Calculated properties

| Formula | Symmetry | Functional | Heat of formation [eV per atom] |
|---|---|---|---|
| Zr4PtCu | I422 | GGA-PBEsol | -0.47 |